one Ru atom filling a monovacancy 3.7 Å beneath the Cu(110) surface was studied in RPBE on rescaled rev-vdW-DF2 geometries (remark: the same calculation in rev-vdW-DF2 missed its lab check on pure metals), where its ΔE_sub (Ru from Ru(s), Cu to Cu(s)) equals 0.90 eV.
one S atom filling a monovacancy 4.3 Å beneath the Rh(111) surface was studied in RPBE on rescaled rev-vdW-DF2 geometries (remark: the same calculation in rev-vdW-DF2 missed its lab check on pure metals), where its incorporation energy of S in place of Rh (vs. gaseous H2S less H2 for S, crystalline Rh for the removed atom) equals 1.54 eV.